Crystal & Symmetry & Case & Method & Remark & Result \\
\hline
NbSCl & Pmmn & - & vdW-DF3-opt2 & - & exfoliation energy 22.2 meV/Å² \\
Ga8O11F2 & C2/m & - & r2SCAN+rVV10 & - & cell volume per atom 10.5 A^3/atom \\
orthorhombic MgSiN2 & Pna21 & (100) surface & LDA & - & valence band maximum below the vacuum level 5.06 eV \\
TiMgSi2Te6 & R3 & - & r2SCAN & - & magnetic moment 0.00 μ_B/atom \\
Ca7Ag24LiF48 & Cm & - & HSE06 & the magnetic order is undecided & maximum local magnetic moment 0.58 μ_B; magnetic polarization J 0.04 T \\
VAlO4 & I-43d & - & r2SCAN & - & shear modulus G 12 GPa; Young's modulus of elasticity 34 GPa \\
CoMgN & P42/mmc & - & r2SCAN & - & cell volume per atom 12.2 A^3/atom \\
Ni4Cu20Be22PbSn & Amm2 & - & r2SCAN & - & cell volume per atom 10.5 A^3/atom \\
Ta6Li5Se12 & Cm & - & r2SCAN & - & elongation of the Wulff shape 1.02; Wulff shape flatness 1.57; dominant facet family's share of the equilibrium crystal shape (ECS) area 37 %; surface energy weighted by Wulff facet area fractions 0.47 J/m^2; nanoparticle formation energy (size 5 nm) -0.996 eV/atom; sphericity of the Wulff shape 0.86 \\
PdRuCo & R-3m & (0001) surface & r2SCAN & on (0001), next to Pd & dissociative adsorption barrier of gas-phase H2O (r2SCAN) 0.94 eV; kinetic barrier to dissociation of surface-bound H2O with the r2SCAN meta-GGA 1.47 eV; H2O dissociation TS energy (r2SCAN) 0.94 eV; H2O dissociated-state energy with the fragments next to each other (r2SCAN meta-GGA) 0.43 eV \\
chalcopyrite MgGeAs2 & - & - & HSE06 & - & theoretical minimum direct band gap 1.51 eV; ρ 4.15 g/cm³; decomposition energy (negative if stable) 8 meV per atom \\
Ag2Ti4O9 & P-1 & - & PBEsol & - & E_f -2.48 eV/atom \\